r²SCAN gives hcp gold a mean atoms-in-molecules (AIM) charge on Au of 0.00 e. r²SCAN predicts that the francium potassium copper fluoride Fr2KCuF6 (#225) has a mean atoms-in-molecules (AIM) charge on Fr of 0.94 e, a mean atoms-in-molecules (AIM) charge on K of 0.89 e, a mean atoms-in-molecules (AIM) charge on Cu of 1.74 e and a mean atoms-in-molecules (AIM) charge on F of -0.75 e. r2SCAN+rVV10 gives ordered BaSe0.5S0.5 (#160) a mean atoms-in-molecules (AIM) charge on Ba of 1.44 e, a mean atoms-in-molecules (AIM) charge on Se of -1.42 e and a mean atoms-in-molecules (AIM) charge on S of -1.46 e. r²SCAN gives intermetallic Mn2FeAl3 (#123) a mean atoms-in-molecules (AIM) charge on Mn of -0.67 e, a mean atoms-in-molecules (AIM) charge on Fe of -0.94 e and a mean atoms-in-molecules (AIM) charge on Al of 0.76 e. r²SCAN gives Sm3NpN4 (P2/c) a mean atoms-in-molecules (AIM) charge on Sm of 1.76 e, a mean atoms-in-molecules (AIM) charge on Np of 1.99 e and a mean atoms-in-molecules (AIM) charge on N of -1.82 e. r2SCAN+rVV10 predicts that CsCaHCl2 (#123) has a mean atoms-in-molecules (AIM) charge on Cs of 0.85 e, a mean atoms-in-molecules (AIM) charge on Ca of 1.57 e, a mean atoms-in-molecules (AIM) charge on H of -0.75 e and a mean atoms-in-molecules (AIM) charge on Cl of -0.84 e. r²SCAN predicts that the calcium silver germanide CaAg6Ge2 (#123) has a mean atoms-in-molecules (AIM) charge on Ca of 1.44 e, a mean atoms-in-molecules (AIM) charge on Ag of -0.09 e and a mean atoms-in-molecules (AIM) charge on Ge of -0.45 e. r2SCAN+U gives Cs2KNpF6 (R-3m) a mean atoms-in-molecules (AIM) charge on Cs of 0.92 e, a mean atoms-in-molecules (AIM) charge on K of 0.89 e, a mean atoms-in-molecules (AIM) charge on Np of 2.29 e and a mean atoms-in-molecules (AIM) charge on F of -0.84 e. r2SCAN+U+rVV10 gives Co(AsF3)2(AsF6)2 (#14) a mean atoms-in-molecules (AIM) charge on Co of 1.61 e, a mean atoms-in-molecules (AIM) charge on As of 2.68 e and a mean atoms-in-molecules (AIM) charge on F of -0.69 e. r²SCAN gives the tungsten iron boride WFeB2 (#38) a mean atoms-in-molecules (AIM) charge on W of 0.91 e, a mean atoms-in-molecules (AIM) charge on Fe of 0.53 e and a mean atoms-in-molecules (AIM) charge on B of -0.72 e. r²SCAN gives the barium palladium gold phosphide Ba2Pd6AuP (#12) a mean atoms-in-molecules (AIM) charge on Ba of 1.33 e, a mean atoms-in-molecules (AIM) charge on Pd of -0.34 e, a mean atoms-in-molecules (AIM) charge on Au of -0.61 e and a mean atoms-in-molecules (AIM) charge on P of -0.03 e. r2SCAN+rVV10 predicts that SiTeS (#14) has a mean atoms-in-molecules (AIM) charge on Si of 1.80 e, a mean atoms-in-molecules (AIM) charge on Te of -0.46 e and a mean atoms-in-molecules (AIM) charge on S of -1.34 e. r2SCAN+U gives the strontium iron molybdenum oxide Sr4Fe3MoO12 (#229) a mean atoms-in-molecules (AIM) charge on Sr of 1.64 e, a mean atoms-in-molecules (AIM) charge on Fe of 1.94 e, a mean atoms-in-molecules (AIM) charge on Mo of 2.90 e and a mean atoms-in-molecules (AIM) charge on O of -1.28 e. r²SCAN gives intermetallic TiTaPt2 (#65) a mean atoms-in-molecules (AIM) charge on Ti of 1.37 e, a mean atoms-in-molecules (AIM) charge on Ta of 1.18 e and a mean atoms-in-molecules (AIM) charge on Pt of -1.28 e. r²SCAN gives ordered Sr1.5Ca0.5Zn (#99) a mean atoms-in-molecules (AIM) charge on Sr of 1.00 e, a mean atoms-in-molecules (AIM) charge on Ca of 0.95 e and a mean atoms-in-molecules (AIM) charge on Zn of -1.98 e. r2SCAN+rVV10 predicts that C8H8ClNO (#9) has a mean atoms-in-molecules (AIM) charge on C of 0.23 e, a mean atoms-in-molecules (AIM) charge on H of 0.13 e, a mean atoms-in-molecules (AIM) charge on O of -1.25 e, a mean atoms-in-molecules (AIM) charge on N of -1.37 e and a mean atoms-in-molecules (AIM) charge on Cl of -0.29 e.